Crystal & Symmetry & System & Functional & Computed VBM–CBM gap [eV] \\
\hline
NbWMn2 & Pm-3m & - & EV93 & 0.00 \\
hexagonal HfBe$_{2}$ & P6/mmm & +0.75% uniaxial strain parallel to [11$\bar{2}$0] & GW (G0W0 from PBEsol) & 0.00 \\
orthorhombic ordered HgSe$_{0.125}$Te$_{0.875}$ & Pmm2 & - & HSEsol & 0.00 \\
HfTi4MoSi4 & P4/m & - & DFT (LDA) & 0.00 \\